First-principles data

Hf2Te5 (space group C2/m) was studied in r2SCAN+rVV10, where its heat of formation equals -0.81 eV/atom.
Li2Ba4ScOsO6F6 (space group I4/mmm) was studied in HSE06, where its calculated E_g equals 2.72 eV.
a VZn2(10-12) slab (space group No. 191) was studied in r2SCAN+D4, where its E_surf equals 1.78 J m⁻².
Fe2O(O2)2 (space group No. 44) was studied in r2SCAN+U, where its calculated E_g (direct) equals 1.40 eV.
Within r2SCAN+rVV10, BiInSe2 (space group No. 166) is found to have a magnetic moment of 0.00 μ_B/atom.
Within r2SCAN, Th2TaOs5B2O2 (space group No. 139) is found to have a shear modulus of 86 GPa and an elastic modulus (E) of 228 GPa.
Within r2SCAN, Mn2GaGe (space group No. 107) is found to have a shear modulus of 58 GPa and an elastic modulus (E) of 132 GPa.
a Mn2NbSn(110) slab (space group No. 225) was studied in r2SCAN+rVV10, where its E_surf equals 1.63 J m⁻².